We ran HSE06 on an Ag(In) center in bixbyite In2O3 (space group Ia-3) (charge -1, spin 1/2, on the In site with 6 O at a mean 2.19 Å, about C2 symmetry, nucleus: In with 6 O at 2.15 to 2.19 Å, 3.75 Å from the atom with the most spin, mean of 2 alike) and found that its CQ(¹¹⁵In) is 164 MHz, its EFG asymmetry (Vxx − Vyy)/Vzz is 0.25, its spin-up minus spin-down electron count in the atom's Voronoi cell is 0.001 electrons and its d contribution to the site's PAW-sphere spin magnetisation is 0.001 electrons.